Computed values

* reaction GaCl(OH)(g) + e⁻ → GaCl⁺(g) + OH(g) + 2e⁻: ωB97M-V//ωB97X-D3(BJ) (remark: not checked against measurements) thermochemical onset at 0 K 11.90 eV
* reaction InCl(NH3)(g) + e⁻ → InCl(g) + NH3⁺(g) + 2e⁻: PBE0-D3(BJ)//ωB97X-D3(BJ) (remark: not checked against measurements) thermochemical onset at 0 K 10.47 eV
* gas-phase ion-pair formation e⁻ + SiMe(OMe) → SiMe⁺ + OCH3⁻ + e⁻: B2GP-PLYP-D3(BJ)//ωB97X-D3(BJ) (remark: not checked against measurements) thermochemical onset at 0 K 10.17 eV
* dissociative (e,2e) reaction of gas-phase IrCl3(OH) leading to neutral IrCl2(OH) and the Cl⁺ ion: B2GP-PLYP-D3(BJ)//ωB97X-D3(BJ) (remark: not checked against measurements; a ground state's spin is unsure) thermochemical onset at 0 K 15.22 eV
* dissociative electron capture by gaseous PCl3 to give PCl2⁻ and atomic chlorine: B2GP-PLYP-D3(BJ)//ωB97X-D3(BJ) (remark: not checked against measurements) thermochemical onset at 0 K 1.65 eV
* polar dissociation of an isolated ClNO2 molecule to NO2⁺ and Cl⁻ by electron impact: ωB97M-V//ωB97X-D3(BJ) (remark: not checked against measurements) thermochemical onset at 0 K 7.52 eV
* gas-phase DEA reaction HfHF2 + e⁻ → HfF2 + H⁻: B2GP-PLYP-D3(BJ)//ωB97X-D3(BJ) (remark: not checked against measurements; the spin-orbit correction may lower a closed shell slightly too much) thermochemical onset at 0 K 2.38 eV
* reaction Cr(PF3)2(g) + e⁻ → Cr(PF3)(g) + PF3⁺(g) + 2e⁻: r2SCAN-D4//ωB97X-D3(BJ) (remark: not checked against measurements) thermochemical onset at 0 K 11.49 eV
* gas-phase dissociative electron attachment e⁻ + Me-amd → CH3NC(CH3)N + CH3⁻, parent molecule: the neutral radical of the N,N'-dimethylacetamidinato ligand: r2SCAN-D4//ωB97X-D3(BJ) (remark: not checked against measurements) thermochemical onset at 0 K 3.03 eV
* dissociative electron capture by gaseous CrOF3 to give CrF3⁻ and atomic oxygen: B2GP-PLYP-D3(BJ)//ωB97X-D3(BJ) (remark: not checked against measurements; spin-contaminated) thermochemical onset at 0 K 0.52 eV
* dissociative electron capture by gaseous InF2(NH2) to give InF(NH2)⁻ and atomic fluorine: B2GP-PLYP-D3(BJ)//ωB97X-D3(BJ) (remark: not checked against measurements) thermochemical onset at 0 K 2.16 eV
* gas-phase dissociative electron attachment e⁻ + Ta(O)Me2 → TaMe2 + O⁻: r2SCAN-D4//ωB97X-D3(BJ) (remark: not checked against measurements) thermochemical onset at 0 K 6.93 eV